Simulation summary

| formula | space group | method | remark | magnetic moment [μB/atom] |
|---|---|---|---|---|
| Nd$_8$TaO$_4$(AsO$_4$)$_7$ | P1, triclinic | r2SCAN | 4f moments left out | 0.00 |